Crystal	Symmetry	Theory	Plasma frequency [eV]	Root mean square (RMS) electron velocity on the Fermi surface [×10⁵ m/s]	Product of electrical resistivity ρ and carrier mean free path λ [×10⁻¹⁶ Ω m²]	Lowest free-carrier plasma energy [eV]	Maximum plasma frequency [eV]	ρ0λ along the best axis [×10⁻¹⁶ Ω m²]
Au3Sr3Ge2	Cmcm, No. 63	r2SCAN	2.23	4.38	47.2	0.74	2.86	30.2